Computed values

Crystal; Space group; System; Theory; Remark; Result
Cu3S2; No. 113; -; DFT (r2SCAN); -; "maximum local magnetic moment 0.16 μ_B; net magnetization 0.10 T; unsigned degree of spin polarisation at EF 40 %; energy gain of the FM state over the most stable alternative spin configuration 5 meV per magnetic atom"
Pb(HCO2)2; No. 18; -; hybrid DFT (HSE06); -; calculated energy gap 5.24 eV
CsBrCl4; No. 140; -; hybrid DFT (HSE06); -; calculated minimum direct band gap 3.46 eV
Ba4PtHg3; Im-3m; wavelength: 800, thickness: 10; PBEsol, for the best-conducting or the mean polarisation; -; lowest plasmon energy (best-conducting or mean polarization) 8.10 eV
B1 CaO; -; temperature: 300, bands: hse06, carriers: holes, doping: 19; strained cells' levels (r2SCAN, without spin-orbit coupling); -; deformation potential constant for holes 3.0 eV
Sc2Ta4O2Se11; No. 12; -; hybrid DFT (HSE06); -; calculated energy gap 0.16 eV
LiRu2Sb; No. 225; -; DFT (r2SCAN); -; formation energy from the elements -0.12 eV atom⁻¹
Ba2Zn; I4/mmm; -; r2SCAN+rVV10; -; "α_sol (flat surface) 43 %; LSPR quality factor −ε′/ε″ (λ = 1550 nm) 0.20; reflectance R at λ = 1550 nm 63 %; visible light transmittance of a film 10 nm thick 46 %; 1550 nm reflectivity contrast between light polarizations 8 points; Ep,mid/Ep,max of the three principal plasma energies 1"
NaSnTa2S4; No. 166; wavelength: 633, thickness: 10; DFT (r2SCAN); -; "C* (CIE L*C*h) 4; α_sol (flat surface) 61 %; visible light transmittance of a 10 nm thick film 43 %; hyperbolic window width ΔE 0.15 eV"
HfCu2Si2; I4/mmm; wavelength: 633, thickness: 10; PBEsol, for the best-conducting or the mean polarisation; above a zero of ε1 at 0.87 eV that is too damped to count; lowest plasmon energy (best-conducting or mean polarization) 18.53 eV
BaSbF; No. 129; -; r2SCAN+rVV10; -; "α_sol (flat surface) 39 %; LSPR quality factor −ε′/ε″ (λ = 1550 nm) 2.16; reflectance R at λ = 1550 nm 66 %; visible light transmittance of a film 10 nm thick 84 %; 1550 nm reflectivity contrast between light polarizations 75 points; Ep,mid/Ep,max of the three principal plasma energies 1"
LiPdH; No. 123; -; DFT (r2SCAN); -; volume 10.0 Å³/atom
pyrochlore Dy2Ti2O7; -; -; DFT (r2SCAN); 4f moments left out; total magnetic moment per atom 0.00 μB per atom
Ra2NI; No. 164; -; r2SCAN+rVV10; -; "density 7.39 g/cm^3; E_compound − E_competing phases -29 meV/atom; cohesive energy 3.55 eV atom⁻¹"
KCuTe2; P4/mbm; -; r2SCAN+rVV10; -; static εr 14.6
C2H; No. 164; -; DFT (LDA); -; formation energy from the elements -0.13 eV atom⁻¹
Na2Sn2Ge2O7; No. 150; -; DFT (r2SCAN); -; "density 4.55 g/cm^3; cohesive energy 4.56 eV atom⁻¹"
Ca2TiV2F18; No. 2; -; DFT (r2SCAN); -; "density 2.94 g/cm^3; E_compound − E_competing phases 10 meV/atom; cohesive energy 4.92 eV atom⁻¹"
Rb2KScCl6; No. 225; -; hybrid DFT (HSE06); -; calculated minimum direct band gap 5.71 eV
Ba3CaMoO7; No. 10; -; DFT (r2SCAN); -; calculated EP at the smallest direct gap 0.02 eV
PrOBr; No. 129; -; r2SCAN+rVV10; 4f moments left out; total magnetic moment per atom 0.00 μB per atom
SrLu2Po4; No. 10; -; r2SCAN+rVV10; -; "hole effective mass in the heaviest direction 1.07 m_e; energy separation to the next band at the valence band maximum 0.04 eV; smallest splitting between the lowest and next conduction bands near the conduction band minimum 1.18 eV; minimum energy spacing between the highest and second-highest valence bands near the band edge 0.00 eV"
Ba3CaOCl6; No. 186; -; DFT (r2SCAN); -; electronic contribution to the dielectric constant 3.01
Nb2OS5; No. 2; -; r2SCAN+rVV10; -; volume 18.3 Å³/atom